DFT results

crystal; symmetry; functional; remark; excess enthalpy over a mechanical mixture of C2/m Na3Tl2Br5 and C2/m Li3Tl2Br5 [meV per atom]
Na2LiTl2Br5 (sodium lithium thallium bromide); C2/m, #12; HSEsol; doubtful: the cell and its end members may not have kept one structure; 20.36
NaLi2Tl2Br5 (sodium lithium thallium bromide); Cm, #8; PET-MAD-S 1.6 (machine-learned potential); doubtful: the cell and its end members may not have kept one structure; 14.29